First-principles data

clean NiSi(010) surface (indexed in Pnma with b as the shortest axis), surface Si atom (bonded to 4 Ni and Si, and to B of the adsorbate; 0.1 Å above the adsorbate-free surface's top heavy atom) beside reacted B2H6 (split into B2H5 (on Ni and Si) and H (on Si)), surface coverage 0.89 nm⁻² by r2SCAN+rVV10 (remark: the thin slab distorts; the surface is metastable, as it has a lower form; other products may be lower) → shortest bond length Si-Ni 2.28 Å, longest bond length Si-Ni 2.47 Å, bond length Si-Si 2.45 Å, bond length Si-B (to the adsorbate) 1.98 Å